compound & system & functional & remark & result \\
\hline
clean (100) surface of TiN & reaction 4 PC8H18O3* → P2C16H34O5* + PC8H19O3* + PC8H17O3* + H2O* at a full inhibitor layer of octylphosphonic acid (bound by OctPO3H2 → PC8H18O3* + ½ H2; 5.0 per nm²), cell footprint 1.78 nm² & transition-state theory on rev-vdW-DF2//r²SCAN+rVV10 & r2SCAN+rVV10 missed its lab check on layers' densities and losses; a higher saddle may lie on the way; other bonds change too; the products may lie far above their lowest places; the saddle may be that of another motion; with estimated vibrations & log10 of the backward rate constant (s⁻¹) at 250 °C 7.3 \\
HfO$_{2}$ (amorphous, 6.7 surface F per nm²) & reaction MoO2Cl2 → MoO2Cl* + Cl* (with one of the surface's O pulled off it and onto the Mo in the product's settled form), 1.19 nm² surface unit cell, gas-phase pressure of 10 Pa & transition-state theory on ωB97M-V//r²SCAN+rVV10 & r2SCAN+rVV10 missed its lab check on sticking probabilities; one patch of a glass that a learned potential made; the slab has a lower form & log10 of the backward rate constant (s⁻¹) at 250 °C 1.9 \\
bare Ru(0001) & reaction Hf(NMe2)4 → C8H23HfN4* + H* (by C-H scission; Hf(NMe2)4 = tetrakis(dimethylamido)hafnium) at a full inhibitor layer of CF3C2H4SH (bound by CF3C2H4SH → C3H4SF3* + ½ H2; 5.7 per nm²), less one molecule per cell,, 1.57 nm² cell, gas at 10 Pa & transition-state theory on rev-vdW-DF2//r²SCAN+rVV10 & not checked against measurements; a product has no bond to the surface, and might desorb; an unconfirmed saddle; the reference layer relaxed to a lower form; with estimated vibrations & log10 of the backward rate constant (s⁻¹) at 250 °C 1.1 \\
W(110) with a (2×1) array of threefold-coordinated O adatoms at a coverage of 0.5 ML & reaction Hf(NMe2)4 → C8H23HfN4* + H* (by C-H scission, on the surface's metal atoms; Hf(NMe2)4 = tetrakis(dimethylamido)hafnium) at a full inhibitor layer of butanethiol (bound by BuSH → C4H9S* + ½ H2; 5.3 per nm²), less one molecule per cell,, 1.70 nm² surface unit cell, gas-phase pressure of 10 Pa & transition-state theory on rev-vdW-DF2//r²SCAN+rVV10 & not checked against measurements; a product has no bond to the surface, and might desorb; the reference layer relaxed to a lower form; with estimated vibrations & log10 of the backward rate constant (s⁻¹) at 250 °C 2.8 \\
clean (111) surface of copper & reaction Mn(iPr-amd)2 → C16H33MnN4* + H* (by C-H scission; Mn(iPr-amd)2 = bis(N,N'-diisopropylacetamidinato)manganese), 1.48 nm² surface unit cell, gas-phase pressure of 10 Pa & transition-state theory on rev-vdW-DF2//r²SCAN+rVV10 & this method missed its lab check on sticking probabilities; crowded by its periodic images; with estimated vibrations & log10 of the backward rate constant (s⁻¹) at 250 °C 7.3; decadic logarithm of the reaction probability per incident molecule at 250 °C -0.7 \\